DFT results

melt-quenched amorphous InGaZnO4 (quench rate 3 K/ps), O atom (neighbours Ga at 1.90 Å (which has 4 O), Zn at 1.99 Å (4 O), Zn at 2.19 Å (5 O), In at 2.25 Å (6 O)), melt-quench model no. 2, without defects / r2SCAN ΔSCF (remark: not checked against measurements; a learned potential made the glass) / core-level O 1s binding-energy shift (relative to its element's mean in the defect-free film) 0.45 eV